DFT results

When IrPbNaH6 (P3m1) is calculated with PBEsol, the directionally averaged hole effective mass (harmonic mean) is 0.953 m0, the stiffness matrix element C11 is 64.47 GPa, the stiffness matrix element C12 is 20.50 GPa, the stiffness matrix element C13 is 7.98 GPa and the stiffness matrix element C33 is 20.85 GPa. We ran r2SCAN on Ag2Cu2TiS4 (I-42m) and found that its directionally averaged hole effective mass (harmonic mean) is 1.122 m0. We ran r2SCAN on ordered FrTlI1.5Br0.5 (Pm) (remark: doubtful) and found that its directionally averaged hole effective mass (harmonic mean) is 1.207 m0. When Na3H2At (I4/mmm) is calculated with PBEsol, the directionally averaged hole effective mass (harmonic mean) is 0.998 m0, the shear modulus (VRH average) is 9.85 GPa, the E_Hill is 25.29 GPa, the stiffness matrix element C11 is 31.70 GPa and the stiffness matrix element C12 is 25.87 GPa. When Ba2SrSO6 (Fm-3m) is calculated with LDA, the directionally averaged hole effective mass (harmonic mean) is 1.930 m0, the shear modulus (VRH average) is 72.36 GPa, the E_Hill is 184.8 GPa, the polycrystalline Poisson's ratio ν (Hill average) is 0.277 and the longitudinal wave velocity of the polycrystalline aggregate is 6.154 km s⁻¹. We ran r2SCAN on ordered K0.5Na0.5BaBr3 (R3) (remark: doubtful) and found that its directionally averaged hole effective mass (harmonic mean) is 1.655 m0. When Rb2AgSb (Cmcm) is calculated with HLE17 (remark: doubtful), the directionally averaged hole effective mass (harmonic mean) is 3.142 m0. When MgLi2C2O6 (R-3m) is calculated with EV93, the directionally averaged hole effective mass (harmonic mean) is 1.762 m0. When Ba4P2S (Cmce) is calculated with r2SCAN+D3(BJ)-ATM, the directionally averaged hole effective mass (harmonic mean) is 0.598 m0 and the max. Γ phonon freq. (computed cell) is 299.2 1/cm. We ran PBEsol on HgZn5S6 (C222) and found that its directionally averaged hole effective mass (harmonic mean) is 0.362 m0, its shear modulus (VRH average) is 30.24 GPa, its E_Hill is 80.02 GPa, its polycrystalline Poisson's ratio ν (Hill average) is 0.323 and its longitudinal wave velocity of the polycrystalline aggregate is 4.834 km s⁻¹. When BiK3F6 (R3) is calculated with vdW-DF-cx (remark: doubtful), the directionally averaged hole effective mass (harmonic mean) is 6.155 m0. When ordered Mg0.5Cd0.25Zn0.25Te (I-4) is calculated with PBEsol, the directionally averaged hole effective mass (harmonic mean) is 0.289 m0, the shear modulus (VRH average) is 14.36 GPa, the E_Hill is 38.53 GPa, the stiffness matrix element C11 is 52.49 GPa and the stiffness matrix element C12 is 34.33 GPa. We ran PBEsol+SOC on TiMn2O6 (P-31m) (remark: not the ground state) and found that its directionally averaged hole effective mass (harmonic mean) is 1.200 m0, its highest spin magnetic moment among all atomic sites is 2.623 Bohr magnetons and its magnitude of the largest atomic orbital magnetic moment is 0.020 Bohr magnetons. When ordered Hg0.25Zn0.75S0.75Se0.25 (P3m1) is calculated with r2SCAN, the directionally averaged hole effective mass (harmonic mean) is 0.412 m0. When Ga4Pb3SrO10 (P1) is calculated with PBEsol, the directionally averaged hole effective mass (harmonic mean) is 1.480 m0, the shear modulus (VRH average) is 43.53 GPa, the E_Hill is 116.6 GPa, the polycrystalline Poisson's ratio ν (Hill average) is 0.339 and the longitudinal wave velocity of the polycrystalline aggregate is 4.773 km s⁻¹. We ran r2SCAN+SOC on Sc4MoWN8 (F222) and found that its directionally averaged hole effective mass (harmonic mean) is 0.936 m0 and its alloy formation enthalpy from the Fddd parent compounds Sc2WN4 and Sc2MoN4 is 0.094 meV per atom.